harmonic transition-state theory on rev-vdW-DF2 predicts that the elementary step CCH<sub>2</sub>CHCH(O)CHC* + * → CHCH(O)CHC* + CH<sub>2</sub>C* on Ru(0001) (remark: this method missed its lab check on barriers) has a log10 k<sub>fwd</sub> (s⁻¹) at 200 °C of 6.2, a log10 k<sub>fwd</sub> (s⁻¹) at 300 °C of 7.4, a log10 k<sub>fwd</sub> (s⁻¹) at 400 °C of 8.3 and a log10(k<sub>rev</sub>/s⁻¹) at 300 °C, per site at unit coverages of 6.3.
ωB97M-V//ωB97X-D3(BJ) gives gaseous SnMe2Cl2 (name: dichlorodimethyltin) (remark: not checked against measurements) a VIE of 10.48 eV, an IP_ad of 9.78 eV, an adiabatic electron affinity EA_ad of 1.14 eV and a vertical detachment energy (VDE) of the anion of 2.87 eV.
CCSD(T)//ωB97X-D3(BJ) gives the gas-phase dissociative electron attachment e⁻ + SiCl3(OMe) → SiCl2(OMe) + Cl⁻ (remark: not checked against measurements) a thermochemical reaction threshold ΔE(0 K) of 1.31 eV.
ωB97M-V/C-PCM//B3LYP-D4 with no outer waters and a literature proton hydration energy gives the aqueous equilibrium [TiO2Cl(OH)]²⁻ + Cl⁻ + H⁺ ⇌ [TiOCl2(OH)2]²⁻ (remark: not checked against measurements, and ωB97M-V/SMD's mean absolute error on binding constants is 8.1 log units) a log_10 K (25 °C) of 17.8.
transition-state theory on HSE06-D3(BJ)//r2SCAN+rVV10 gives the reaction [C5H7O2]* + HfCl4 → Cl* + [C5H7O2]HfCl3* at a full inhibitor layer of acetylacetone (enol) (bound by Hacac + OH* → C5H7O2* + H2O; 2.0 per nm²), less one molecule per cell, on amorphous TiO<sub>2</sub> with 4.1 OH/nm² (1.46 nm² cell, gas at 10 Pa) (remark: not checked against measurements; from a constrained structure, not a true saddle; one patch of a glass that a learned potential made; with estimated vibrations) a log10(k/s⁻¹) from the adsorbed state at 250 °C of 6.9.
DD-PBE0 on HSE06 geometries gives an interstitial Co atom in gallium(III) nitride (charge +1, spin 1, about C3v symmetry, nucleus: Co with 6 N at 2.13 to 2.41 Å and 6 Ga at 2.26 to 2.56 Å, part of the defect and with the most spin) (remark: transition-metal guests' couplings missed their lab check; the orbital term is left out, and may be large) a ⁵⁹Co isotropic hyperfine parameter a of -147 MHz and a ⁵⁹Co anisotropic HFCC T (A<sub>∥</sub> = a<sub>iso</sub> + 2T) of -14.8 MHz.
HSE gives substitutional S in germanium (net spin 0 μB at charge +2 and 1 μB at charge +1) (remark: such energies were too low in their lab check) a vertical optical emission energy, conduction band to defect, charge +2 before capture of 0.48 eV, a vertical optical transition energy for electron ionization at q = +1 of 0.53 eV, a vertical emission energy for recombination of a valence band hole with the defect in charge state +1 of 0.26 eV and a vertical photoionisation energy for hole release from charge state +2 of 0.31 eV.
r²SCAN gives a H–vacancy defect pair (H<sub>i</sub>–V<sub>O</sub>) in sapphire (aluminum oxide) (charge +1, C2 symmetry, local vibrational mode: the 2nd highest of 3) (remark: the H fills the vacancy) a harmonic wavenumber of 1136 cm-1.
r²SCAN gives an O atom (neighbours Ga at 1.91 Å (which has 4 O), Ga at 1.98 Å (4 O), Zn at 2.15 Å (4 O), In at 2.20 Å (5 O); 3.62 Å from the defect) at an O vacancy holding one H (charge +1; as H on metal; the missing O was bonded to 1 In, 1 Ga and 2 Zn; nearest metals Ga at 1.9 Å, Zn at 2.3 Å, Zn at 2.4 Å, In at 2.5 Å and Zn at 3.2 Å) in amorphous InGaZnO4 (remark: such values missed their lab check; a learned potential made the glass) a nuclear quadrupole coupling constant C_Q of ¹⁷O of -2.91 MHz and an asymmetry parameter of the nuclear quadrupole interaction of 0.89.
r²SCAN gives an N vacancy in a TiN(001)–a-SiO<sub>2</sub>–TiN(001) sandwich containing 1.7 surplus O atoms per nm² (4.2 Å inside the electrode from interface 1, at a site bonded to 6 Ti, 8.6×10¹³ per cm²) (remark: one site in one model; only its sign was checked against measurements) a ΔΦ<sub>e</sub>, positive for increasing effective work function of 0.00 eV.
ωB97M-V//r2SCAN+rVV10 gives the reaction O-H* + GeCl4 → O-GeCl3* + HCl on amorphous SiO<sub>2</sub> with 4.1 OH/nm² (1.45 nm² cell) (remark: r2SCAN+rVV10 missed its lab check on barriers; a higher saddle may lie on the way; one patch of a glass that a learned potential made; the slab has a lower form) a saddle-point energy relative to the isolated reactants of 0.50 eV.
PBE0-D3(BJ)//ωB97X-D3(BJ) gives the gas-phase ion-pair formation e⁻ + ScCp3 → ScCp2⁺ + Cp⁻ + e⁻ (remark: not checked against measurements) a thermochemical reaction threshold ΔE(0 K) of 6.33 eV.
HSE06 on r2SCAN geometries gives an In atom (bonded to 5 O; 3.40 Å from the defect) at interstitial H (charge +1; as a hydroxyl; nearest metals In at 2.6 Å, Zn at 2.6 Å, In at 2.7 Å, In at 2.8 Å and Ga at 3.2 Å) in amorphous InGaZnO_x (In/Ga/Zn molar ratio 4/1/1) (remark: such values missed their lab check, which had only other elements; a learned potential made the glass; the sign means little, as η is near 1) a C_Q (e²qQ/h) of ¹¹⁵In of -158 MHz.
r2SCAN + T-matrix and Boltzmann transport gives interstitial W in wurtzite AlN in P63mc (neutral, averaged over directions) (remark: this method missed its lab check) a κ<sub>L</sub> at 300 K with 1 × 10¹⁷ defects/cm³ of 342 W/mK, a κ<sub>L</sub> at 300 K with 1 × 10¹⁸ defects/cm³ of 321 W/mK, a phonon contribution to the thermal conductivity at 300 K with 1 × 10¹⁹ defects per cm³ of 222 W/mK and a lattice thermal conductivity (LTC) with 1 × 10^20 defects/cm^3 at T = 300 K of 80.9 W/mK.
r2SCAN+rVV10 predicts that HNMe2 adsorbed on bare bixbyite In2O3(111) (coverage 0.56 per nm², intact) has a substrate deformation energy E<sub>def</sub>,sub of 0.15 eV, a distortion energy of the adsorbate, E<sub>dist</sub>,ads of 0.02 eV, a ΔE<sub>int</sub> of the deformed adsorbate and slab of -1.60 eV and an E<sub>ads</sub>,nl (nonlocal dispersion part of the adsorption energy) of -0.32 eV.
r²SCAN gives an O atom (bonded to 1 In, 1 Ga and 1 Zn; 3.32 Å from the defect) at an O vacancy holding one H (charge -1; as H on metal; the missing O was bonded to 2 In and 1 Ga; nearest metals Ga at 1.7 Å, In at 2.1 Å, Zn at 2.7 Å, In at 3.4 Å and Zn at 3.5 Å) in amorphous InGaZnO_x (In/Ga/Zn molar ratio 4/2/3) (remark: not checked against measurements; a learned potential made the glass; it may ionize in a larger cell; metals trap two of the electrons, and in HSE06 such forms are almost never as stable as charge +1; includes a lasting rearrangement of the glass; without the cell's charged background, about 0.2 eV higher per unit of positive charge; with the core hole its sign may differ) an initial-state O 1s binding energy relative to the average for oxygen in the defect-free film of -0.01 eV and an O 1s binding energy shift in the initial-state approximation, relative to the same atom without the defect of -0.16 eV.
HSE06 on r2SCAN geometries predicts that an O atom (of a hydroxyl; neighbours In at 2.21 Å (which has 6 O), In at 2.25 Å (5 O); H at 0.977 Å; 0.98 Å from the defect) at interstitial H (charge +1; as a hydroxyl; nearest metals Ga at 2.4 Å, In at 2.6 Å, In at 2.7 Å, In at 2.9 Å and In at 3.0 Å) in amorphous InGaZnO_x (In/Ga/Zn molar ratio 1/2/1) (remark: such values missed their lab check; a learned potential made the glass; the sign means little, as η is near 1) has a nuclear quadrupole coupling constant C_Q of ¹⁷O of 6.24 MHz and an asymmetry parameter of the nuclear quadrupole interaction of 0.81.
r2SCAN-D4//ωB97X-D3(BJ) gives gaseous GeCl3(OPh) (name: trichloro(phenoxy)germane) (remark: not checked against measurements) a VIE of 8.88 eV, an IP_ad of 8.22 eV, an EA_vert of 0.55 eV, an adiabatic electron affinity EA_ad of 1.98 eV and a vertical detachment energy (VDE) of the anion of 3.38 eV.
CCSD(T)//ωB97X-D3(BJ) gives the reaction ZrCl<sub>2</sub>(OH)(g) + e⁻ → ZrCl<sub>2</sub>⁺(g) + OH⁻(g) + e⁻ (remark: not checked against measurements) a thermochemical reaction threshold ΔE(0 K) of 11.25 eV.
ωB97M-V/SMD//B3LYP-D4 predicts that the second transition state in the aqueous cleavage of the Sn-O bond of Sn(OH)3-OGa(OH)2(H2O) (a cluster model of an oxide of In, Ga, Zn or Sn, such as IGZO or ITO) by H3PO4 (3 further explicit waters, etchant at 1 mol/L, a path on which the metal first binds the new group; at this point: 2 H transfers) has a Sn–O(leaving group) Wiberg bond index of 0.43, a q<sub>IAO</sub>(central Sn) of 1.96 e and a net atomic charge of the leaving O from IAO population analysis of -0.84 e.
HSE06+rVV10 on r2SCAN+rVV10 geometries predicts that Zn adatom on a free-standing graphene sheet with a C monovacancy edged by 3 N dopants, one on each rim site (remark: the same calculation in r2SCAN+rVV10 missed its lab check) has an adsorption energy at the most stable site, relative to the isolated atom (positive = bound) of 2.04 eV, an E<sub>TS</sub> − E<sub>free</sub> atom for penetration through the sheet of -0.93 eV, a lowest-energy-site energy with respect to an adatom on the pristine monolayer of -1.89 eV and an energy relative to an adatom on the pristine sheet at the transition state for passing through of -0.78 eV.
ωB97M-V//ωB97X-D3(BJ) gives gaseous AlMe2(SiCl3) (name: dimethyl(trichlorosilyl)aluminium) a r.m.s. radius of the attached electron's orbital in the geometry-optimised anion of 2.2 Å.
optB88-vdW//rev-vdW-DF2 gives the dissociation of adsorbed BH<sub>2</sub>Cl into adsorbed BH<sub>2</sub> and Cl on Mo(111) (remark: the same calculation in rev-vdW-DF2 missed its lab check) an E<sub>a</sub> from the adsorbed reactant of 0.03 eV and an apparent activation energy relative to the gas-phase reactant of -2.47 eV.
DD-PBE0 predicts that H interstitial in amorphous Ga-Zn-O (Ga:Zn = 1:5) (150-atom sample no. 3, Fermi level at the conduction band minimum, against ½H2) (remark: a learned potential made the glass; the activation energy is too high, to judge by measurements) has a formation energy of the most stable site plus percolation barrier for migration, charge +1 of 0.83 eV.